Q: What does CCSD(T)//ωB97X-D3(BJ) give for the polar dissociation of an isolated MoOF molecule to MoF⁺ and O⁻ by electron impact (remark: not checked against measurements; some of this molecule's thresholds have a large triples correction)?
A: The thermodynamic threshold energy at 0 K is 13.24 eV.

Task: estimate the HSE06 on r²SCAN geometries result for a Ga atom (bonded to 5 O; 3.81 Å from the defect) at interstitial H (charge -1; as H on metal; nearest metals Ga at 1.6 Å, Ga at 2.4 Å, Ga at 2.9 Å, Ga at 3.0 Å and Zn at 3.1 Å) in amorphous Ga-Zn-O with Ga:Zn = 5:1 (remark: such values missed their lab check; a learned potential made the glass; usually not the lowest form at this charge).
Answer: ⁷¹Ga quadrupole coupling C_Q (eQV_zz/h) 26.6 MHz

Q: What does ωB97M-V//ωB97X-D3(BJ) give for the gas-phase dissociation AuMe(PMe3) → Au(PMe3) + CH3 (remark: not checked against measurements)?
A: The 0 K bond dissociation energy is 3.28 eV.

Task: estimate the scalar-relativistic Hartree-Fock result for an isolated Rh⁰–Ir⁰ atom pair (zero of energy at infinitely separated atoms, lowest electronic state obtained) (remark: not checked against measurements; lacks spin-orbit coupling, which matters here).
Answer: interaction energy at a separation of 1.1 Å 150.9 eV, interaction energy at a separation of 1.2 Å 92.83 eV, interaction energy at a separation of 1.3 Å 57.81 eV, interaction energy at a separation of 1.4 Å 36.70 eV, interaction energy at a separation of 1.5 Å 23.29 eV and interaction energy at a separation of 1.6 Å 15.18 eV